Calculated properties

crystal & symmetry & system & theory & remark & result \\
\hline
AlV2O4 & Fd-3m & face: (0 0 1) & a learned potential, on slabs that it relaxed and DFT didn't & - & area-weighted surface energy of the Wulff shape (MLIP-relaxed slabs, no DFT relaxation) 2.08 J m-2; area fraction of the dominant facet family in the Wulff shape (MLIP-relaxed slabs, no DFT relaxation) 54 %; equilibrium crystal shape (ECS) flatness (slabs relaxed by ML potential, not DFT) 1; elongation of the equilibrium crystal shape from slabs relaxed with a machine-learned potential rather than DFT 1; sphericity Ψ of the Wulff construction from slabs optimized with a machine-learned interatomic potential and not with DFT 0.96; A({001})/A_total in the Wulff construction (slabs relaxed by MLIP only, not DFT) 3.9 % \\
LaRhBi2 & P4/nmm & - & r²SCAN+rVV10 & the magnetic order is undecided & maximum on-site magnetic moment 0.42 μ_B; saturation magnetization 0.05 T; unsigned degree of spin polarisation at E_F 7 %; lowest energy among non-FM spin configurations, referenced to FM 1 meV per magnetic atom \\